Calculated properties

PBEsol predicts that YCd2Si2 in P-3m1, No. 164 has a total DOS at the Fermi energy of 0.351 states/eV per atom. r2SCAN predicts that ordered W0.25Mo0.75N in P6_3mc, No. 186 (+1% biaxial strain in the (0001) plane) has a near-Fermi-level density of states (DOS, window half-width ≈ 0.4 eV) of 0.363 states/eV per atom, a strain energy per atom of 3.767 meV atom⁻¹ and an average in-plane normal stress (+ tensile, − compressive) of 5.738 GPa.